First-principles data

| crystal | symmetry | functional | plasma frequency [eV] | rms Fermi velocity ⟨v_F²⟩^(1/2) [×10⁵ m/s] | resistivity–mean free path product (ρλ) [×10⁻¹⁶ Ω m²] | lowest Drude plasma frequency [eV] | plasma frequency along the direction where it is highest [eV] | ρλ product along the best axis [×10⁻¹⁶ Ω m²] |
|---|---|---|---|---|---|---|---|---|
| orthorhombic WRh₂Ir intermetallic | No. 40 | r²SCAN | 4.32 | 3.82 | 11.1 | 4.25 | 4.42 | 10.6 |
| tetragonal Rh₂ZnGa₂ intermetallic | No. 127 | r²SCAN | 5.44 | 6.90 | 12.2 | 4.43 | 5.87 | 10.7 |
| hexagonal La₂Mg₁₂Pt₇ intermetallic | No. 174 | r²SCAN | 3.64 | 4.95 | 20.1 | 3.40 | 4.06 | 15.3 |
| monoclinic Ca₄AuIn intermetallic | No. 11 | r²SCAN | 2.23 | 2.96 | 32.1 | 2.03 | 2.49 | 26.6 |
| orthorhombic La₃Cu₂Zn intermetallic | No. 65 | r²SCAN | 4.30 | 4.79 | 13.8 | 4.14 | 4.42 | 12.8 |
| orthorhombic SrPtZn₂Ge (strontium platinum zinc germanide) | No. 44 | r²SCAN | 5.17 | 6.49 | 12.6 | 4.84 | 5.55 | 10.2 |
| hexagonal LaScGa₄ intermetallic | No. 191 | r²SCAN | 4.14 | 4.88 | 15.1 | 3.84 | 4.28 | 15.0 |
| Sc4Ni3Pt2 | C2/m | r²SCAN | 3.86 | 3.90 | 13.7 | 3.21 | 4.63 | 9.87 |
| tetragonal BaMgAu₅Si₂ (barium magnesium gold silicide) | No. 123 | r²SCAN | 5.02 | 8.35 | 17.0 | 5.00 | 5.04 | 15.6 |
| ZrRhP | P21/m | r²SCAN | 2.19 | 3.10 | 34.1 | 1.51 | 2.99 | 20.2 |
| orthorhombic AgZnGa₂ intermetallic | No. 53 | r²SCAN | 7.75 | 11.5 | 9.97 | 7.36 | 8.45 | 8.95 |
| hexagonal La₂PtAl₃ intermetallic | No. 194 | r²SCAN | 3.45 | 3.89 | 17.4 | 3.07 | 4.10 | 11.9 |